With r2SCAN on HSE06 geometries, we obtain for a Be$_\text{Si}$-Mg$_\text{Si}$ pair in 4H-SiC in P6$_3$mc (4H polytype, charge -1, spin 1/2, on the hexagonal site of Si and the hexagonal site of Si, about C1 symmetry, nucleus: C with 3 Si at 1.86 to 1.91 Å, 5.5 Å from the atom with the most spin) (remark: may be spin-contaminated; in a test radical the isotropic part was over 25% off the all-electron value) an isotropic ¹³C hyperfine coupling constant of -36.1 MHz and a b(¹³C) (where A∥ = a + 2b) of -15.7 MHz.